First-principles data

Task: estimate the BEEF-vdW result for Bi substituting for Te in Hg4S2SeTe (space group I-42m) (1 in 4) (remark: doubtful).
Answer: total spin magnetic moment of the cell 0.260 Bohr magnetons and maximum local spin moment 0.060 Bohr magnetons

Task: estimate the GGA-PBEsol result for a Fe atom occupying a Se lattice site (Fe_Se) (site 2 of 2) in BaSc2Se4O12 (space group P-1) (1/8 substitution).
Answer: total spin magnetic moment of the cell 4 Bohr magnetons and maximum local spin moment 2.676 Bohr magnetons

Task: estimate the optB88-vdW result for a neutral vacancy on the Cd sublattice (V_Cd) (next to 1 S and 3 Se) in ordered Mg0.4Cd0.6S0.2Se0.8 (space group Imm2) (30-atom simulation cell) (remark: doubtful: the moment doesn't fit the electron count, so bands are partly filled on this k-mesh).
Answer: total spin magnetic moment of the cell 1.554 Bohr magnetons and maximum local spin moment 0.236 Bohr magnetons

Task: estimate the GGA-PBEsol result for Ni substituting for Rh in Hf3FeRh2 (space group P4/mmm) (1 in 8) (remark: doubtful).
Answer: total spin magnetic moment of the cell 1.912 Bohr magnetons

Task: estimate the GGA-PBEsol result for In substituting for Se (site 2 of 2) in γ-GaSe (space group R3m) (1 in 14) (remark: doubtful).
Answer: total spin magnetic moment of the cell 0.000 Bohr magnetons and maximum local spin moment 0.000 Bohr magnetons

Q: What does TM give for a Si atom occupying a N lattice site (Si_N) (site 3 of 7) in Y3Sc4N7 (space group Imm2) (1/14 substitution) (remark: doubtful)?
A: The total spin magnetic moment of the cell is 0.270 Bohr magnetons and the maximum local spin moment is 0.048 Bohr magnetons.

Task: estimate the r2SCAN+D3(BJ)-ATM result for a Se atom occupying an In lattice site (Se_In) in pyrochlore In2Si2O7 (1/8 substitution) (remark: doubtful: the cell isn't fully relaxed).
Answer: total spin magnetic moment of the cell 1 Bohr magnetons and maximum local spin moment 0.291 Bohr magnetons

Q: What does SCAN+rVV10 give for a Ta atom occupying a Ca lattice site (Ta_Ca) (site 2 of 3) in breyite (CaSiO3) (space group P-1) (1/6 substitution)?
A: The total spin magnetic moment of the cell is 3 Bohr magnetons and the maximum local spin moment is 1.771 Bohr magnetons.

Task: estimate the DFT-LDA result for a vanadium atom occupying a Zr lattice site in ZrSnS4 (space group P21) (1/4 substitution).
Answer: total spin magnetic moment of the cell 0.999 Bohr magnetons and maximum local spin moment 0.800 Bohr magnetons

Q: What does TM give for a Ga atom occupying a Cd lattice site (Ga_Cd) (site 2 of 3) in ordered Mg0.25Cd0.75Te (space group Cm) (1/12 substitution) (remark: doubtful: the moment doesn't fit the electron count, so bands are partly filled on this k-mesh)?
A: The total spin magnetic moment of the cell is 0.630 Bohr magnetons and the maximum local spin moment is 0.150 Bohr magnetons.

Q: What does rVV10 give for a neutral S-on-Ge antisite in GeSH2 (space group Cm) (36-atom cell) (remark: doubtful: it relaxed to a cell whose proportions differ from the given one's by over 8%)?
A: The total spin magnetic moment of the cell is 2 Bohr magnetons and the maximum local spin moment is 0.478 Bohr magnetons.

Q: What does r2SCAN+rVV10 give for a neutral vacancy on the In sublattice (V_In) (site 2 of 2) in ScInO3 (space group R3) (40-atom simulation cell)?
A: The total spin magnetic moment of the cell is 3 Bohr magnetons and the maximum local spin moment is 0.750 Bohr magnetons.